[r2SCAN+rVV10] monoclinic C₄H₇LiO₂ (space group P2₁/c, monoclinic): modulus of rigidity = 6.7 GPa, Young's modulus E = 17.2 GPa, ν = 0.29, mass per unit volume = 1.28 g/cm³, bulk modulus (K) = 12.6 GPa, universal anisotropy index A^U = 1.6
[r2SCAN+rVV10 shifted to the HSE06 gap] tetragonal Na₄PoS (space group I4₁/amd, tetragonal): calculated absorption threshold measured from the band-gap energy = 0.10 eV, threshold energy for direct absorption of 10 per micrometer = 3.40 eV, direct absorption coefficient at 589 nm = 0.00 per μm, photovoltaic efficiency limit of a 0.5 μm film from direct optical transitions = 13.2 %
[r²SCAN] NiCr2Se4 (space group C2/m): 3d orbital population per Ni atom (occupied states) = 8.6, nickel 3d band centre (filled states only, valence band top at zero) = -2.80 eV, 3d orbital population per Cr atom (occupied states) = 4.8, chromium 3d band centre (filled states only, valence band top at zero) = -2.44 eV, 4p orbital population per Se atom (occupied states) = 4.6, selenium 4p band centre (filled states only, valence band top at zero) = -3.41 eV
[r²SCAN] tetragonal Au₂RhMg₃ (space group P4/mmm, tetragonal): CIELAB lightness = 88, CIELAB a* = 3, CIELAB b* = 6, chroma (C*ab) = 7
[r2SCAN+U shifted to the HSE06 gap] Mg2CoF6 (space group R3): static refractive index n(0) = 1.41, ion-clamped dielectric constant = 1.99, refractive index at a wavelength of 589 nm = 1.42, long-wavelength birefringence = 0.011, 589 nm birefringence = 0.012, Abbe coefficient = 95
[r²SCAN] orthorhombic Ga₃Sr₂Ge₄ (space group Cmce, orthorhombic): Sr-site Vzz = -1.51 ×10²¹ V/m², ηQ(Sr) = 0.01, magnitude of the Sr quadrupole coupling constant = 11.1 MHz, highest ν_NQR(Sr) = 1.86 MHz
[r2SCAN+rVV10] triclinic AgKBr₆ (space group P1̄, triclinic): density of states effective mass for electrons = 2.8 m0, NC (300 K) = 1.2e+20 cm^-3, energy difference between the first and second conduction bands = 1.24 eV, effective mass of a hole (m*h) = 1.2 m0, density of states effective mass of holes = 2.8 m0, Nv at room temperature = 1.2e+20 cm^-3
[r²SCAN] Ba2RhPt3Sb4 (space group P-4m2): 5s orbital population per Sb atom (occupied states) = 1.7, barycentre of the filled part of the Sb 5s band referenced to the Fermi energy = -9.87 eV, 5p orbital population per Sb atom (occupied states) = 3.6, barycentre of the filled part of the Sb 5p band referenced to the Fermi energy = -3.69 eV
[r²SCAN] orthorhombic Zn₆ZrSc₅ (space group Cmmm, orthorhombic): Js = 0.072 T, spin polarization of the density of states at the Fermi level = -5 %
[r²SCAN] orthorhombic Sn₅Ni₃Ca₂ (space group Cmc2₁, orthorhombic): Fermi-level DOS including spin-orbit effects = 0.29 per eV per atom
[r2SCAN+rVV10] cubic UCeCs₂Se₆ (space group Fm3̄m, cubic): energy above the convex hull = 66 meV/atom, crystal binding energy relative to isolated atoms = 4.32 eV atom⁻¹, mass per unit volume = 5.63 g/cm³, formation enthalpy with spin-orbit coupling = -1.524 eV atom⁻¹
[r²SCAN] β-Li3PO4 (space group Pmn21): P-site Vzz = 0.105 ×10²¹ V/m², ηQ(P) = 0.56